First-principles data

Calculations on missing O atom near the interface of amorphous Al₂O₃ with amorphous SiO₂ (0.5 Å into the amorphous SiO2 from interface 1, total charge +1, reaction: H in the O vacancy → the vacancy + H on a nearby anion) with HSE06 (remark: one path at one site in one model; the products have a lower arrangement; not checked against measurements) yield an energy difference between final and initial states, E_f − Ei of 1.38 eV.